Simulation summary

crystal	space group	case	functional	remark	result
MoAl	Fd-3m	-	HSEsol	doubtful	mean Fermi velocity 5.496 10⁵ m/s
Mn2P	I4/mcm, tetragonal	shear strain of +1.2% between the [001] and [110] directions	PBEsol+DMFT	-	largest lasting moment of a d shell in the paramagnet 0.741 μB; largest instantaneous moment of a d shell 2.077 μB; mass enhancement of the quasiparticles 1.862